With r2SCAN, we obtain for BaLaAl intermetallic (Cmcm) a bulk resistivity times mean free path along the axis where the product is largest of 359 ×10⁻¹⁶ Ω m².

With r2SCAN, we obtain for Ge3Ni4PY2 (P4mm) a bulk resistivity times mean free path along the axis where the product is largest of 14.1 ×10⁻¹⁶ Ω m².

Calculations on holmium cobalt silicide (HoCoSi2) (Cmcm) with r2SCAN yield a bulk resistivity times mean free path along the axis where the product is largest of 33.8 ×10⁻¹⁶ Ω m².

With r2SCAN, we obtain for Ti2RuPt (P4/mmm) a bulk resistivity times mean free path along the axis where the product is largest of 8.76 ×10⁻¹⁶ Ω m².